At the r2SCAN level, a Ga atom (neighbours O at 1.86, 1.87, 1.88 and 1.89 Å; nearest metal Ga at 3.10 Å; 4.35 Å from the defect) at an O vacancy holding one H (charge 0; as H on metal; the missing O was bonded to 2 In and 1 Ga; nearest metals In at 2.0 Å, Zn at 2.2 Å, Zn at 2.6 Å, Zn at 2.7 Å and Ga at 2.9 Å) in a-InGaZnO₄ model prepared by cooling at 270 K/ps (remark: a learned potential made the glass; it may ionize in a larger cell) shows a s-channel spin population in the atom's projector augmented-wave sphere of 0.002 electrons, an α minus β p-electron population in the atom's PAW sphere of 0.001 electrons and a l = 2 spin population in the atom's PAW augmentation sphere of 0.000 electrons. According to HSE06 on r²SCAN geometries, an O atom (neighbours Zn at 1.97 Å (which has 4 O), Zn at 1.98 Å (4 O), Zn at 2.02 Å (4 O), Zn at 2.05 Å (4 O); 2.67 Å from the defect) at interstitial H (charge 0; as H on metal; nearest metals Zn at 1.7 Å, Zn at 1.8 Å, Zn at 3.0 Å, Zn at 3.2 Å and Zn at 3.3 Å) in amorphous Ga-Zn oxide (Ga:Zn = 1:5) (remark: a learned potential made the glass; this form is never the stable one in HSE06) has a s-channel spin population in the atom's projector augmented-wave sphere of 0.002 electrons and an α minus β p-electron population in the atom's PAW sphere of 0.066 electrons.